Simulation summary

| Crystal | Symmetry | Method | Remark | Result |
|---|---|---|---|---|
| K$_3$NiF$_6$ | I4/mmm | r²SCAN+U | - | cell volume per atom 16.0 A^3/atom |
| double perovskite NiMnSc$_2$O$_6$ | - | r²SCAN+U+rVV10 | the magnetic order is undecided | highest magnetic moment on any atom 2.64 Bohr magnetons; magnetic polarization J 0.60 T; FM stabilisation energy against the most favourable competing order 0.0 meV per magnetic atom |